In4AsP3 (P-43m), interstitial Ta, an ordered alloy by r²SCAN+rVV10 (remark: this charge state isn't settled) => QTAIM charge of the Ta atom with the defect in the +1 charge state 1.08 e
rhombohedral diantimony tritelluride (R-3m), interstitial tantalum by r²SCAN+rVV10 => QTAIM charge of the Ta atom with the defect in the +3 charge state 1.32 e, QTAIM charge of the Ta atom with the defect in the +2 charge state 1.28 e, QTAIM charge of the Ta atom with the defect in the 0 charge state 1.17 e, QTAIM charge of the Ta atom with the defect in the -1 charge state 1.12 e
YAG (yttrium aluminium garnet), substitutional tantalum impurity at the yttrium site by DFT-r2SCAN => QTAIM charge of the Ta atom with the defect in the +2 charge state 3.06 e, QTAIM charge of the Ta atom with the defect in the +1 charge state 2.62 e, QTAIM charge of the Ta atom with the defect in the 0 charge state 2.12 e, QTAIM charge of the Ta atom with the defect in the -1 charge state 1.77 e
2H-tungsten(IV) sulfide, substitutional tantalum impurity at the tungsten site by r²SCAN+rVV10 => QTAIM charge of the Ta atom with the defect in the -1 charge state 1.80 e
zinc-blende gallium(III) antimonide, interstitial tantalum by r²SCAN+rVV10 => QTAIM charge of the Ta atom with the defect in the +2 charge state 0.91 e, QTAIM charge of the Ta atom with the defect in the 0 charge state 0.79 e
hexagonal gallium mononitride, interstitial tantalum by DFT-r2SCAN => QTAIM charge of the Ta atom with the defect in the +5 charge state 2.46 e, QTAIM charge of the Ta atom with the defect in the +1 charge state 1.64 e
tetragonal barium metatitanate, substitutional tantalum impurity at the barium site by DFT-r2SCAN (remark: the perfect host is probably unstable at 0 K) => QTAIM charge of the Ta atom with the defect in the +3 charge state 2.97 e
zinc-blende GeSi (F-43m), substitutional tantalum impurity at the silicon site by DFT-r2SCAN => QTAIM charge of the Ta atom with the defect in the 0 charge state 1.09 e, QTAIM charge of the Ta atom with the defect in the -1 charge state 0.97 e
tetragonal hafnium(IV) oxide (HfO2) (P42/nmc), interstitial tantalum by DFT-r2SCAN (remark: this charge state isn't settled) => QTAIM charge of the Ta atom with the defect in the +5 charge state 2.86 e, QTAIM charge of the Ta atom with the defect in the +3 charge state 2.20 e, QTAIM charge of the Ta atom with the defect in the +1 charge state 1.52 e
ferroelectric LiNbO3 (R3c), interstitial Ta by DFT-r2SCAN (remark: the guest may have taken a host atom's site) => QTAIM charge of the Ta atom with the defect in the +5 charge state 3.03 e
bixbyite dysprosium sesquioxide, substitutional tantalum impurity at the dysprosium site, substitutional on Wyckoff letter d (multiplicity 24), surrounded by 6 oxygen atoms averaging 2.28 Å away by DFT-r2SCAN => QTAIM charge of the Ta atom with the defect in the +2 charge state 2.99 e, QTAIM charge of the Ta atom with the defect in the +1 charge state 2.58 e, QTAIM charge of the Ta atom with the defect in the 0 charge state 2.05 e, QTAIM charge of the Ta atom with the defect in the -1 charge state 1.62 e